bare rutile GeO2 (110) slab, recoil ejection of Ge from the surface, Ge recoil perpendicular to and away from the surface, site 1.48 Å below the outermost atom, 5 Ge–O surface bonds, cell area 1.07 nm², 0 K
functional: DFT-r2SCAN
mean Ge-O bond length between it and the substrate before the kick: 1.86 Å
pre-recoil Bader charge Q_B of the Ge that receives the kick: 2.34 e
mean Bader charge on the bonded O neighbors before the kick: -1.18 e